Computed values

AlN (wurtzite), Sc content 41.7% of cation sites, (0001) film at -2% biaxial strain, one quasi-random Al28Sc20N48 cell, uniform polarization reversal through the layered hexagonal structure by r2SCAN+rVV10 -> transition-state volume per cation 20.84 Å^3, axial ratio c/a at the transition state 1.413, calculated band gap Eg (at the transition state) 1.58 eV
layered hexagonal (held flat) AlN with Mg on 8.33% of the cation sites and Ti on 8.33% of the cation sites, clamped to the wurtzite phase's (0001) plane at 0% biaxial strain, one quasi-random Al40Mg4Ti4N48 cell by r2SCAN+rVV10 -> volume per cation 18.88 Å^3, axial ratio c/a 1.399, mean biaxial stress (tension positive) -31.1 GPa